First-principles data

According to PET-MAD-S 1.6 (machine-learned potential), La2Cu2GeSn (space group P-6m2) has an isotropic shear modulus μ (Hill approximation) of 35.86 GPa, a VRH Young's modulus of 91.34 GPa, an elastic stiffness c11 of 127.2 GPa, an elastic stiffness c12 of 50.76 GPa, an elastic stiffness c13 of 43.99 GPa and an elastic stiffness c33 of 86.33 GPa.